compound  system  functional  remark  result
clean Ti-terminated TiN(111) surface with an adsorbed Ru_3 cluster  best structure from the search, no reaction with the substrate  r2SCAN+rVV10  this method missed its lab check; the program warned about an electronic state; the slab's magnetism may be an artefact  energy gain per atom on clustering of isolated adatoms (positive if clustering is favorable) 0.06 eV; energy to remove one atom from the cluster as an isolated adatom 0.15 eV
2-atom Au nanocluster on the Si(100)-(2×1) surface whose dimer atoms are each terminated by one H  lowest-energy motif found, surface reactions not excluded  HSE06+D3(BJ)//r2SCAN+rVV10  the same calculation in r2SCAN+rVV10 missed its lab check; it reacts with the surface, and a lower structure may well be missing  energy gain per atom on clustering of isolated adatoms (positive if clustering is favorable) 0.50 eV; energy released per atom on forming the adsorbed cluster from free gas-phase atoms (positive if exothermic) 2.57 eV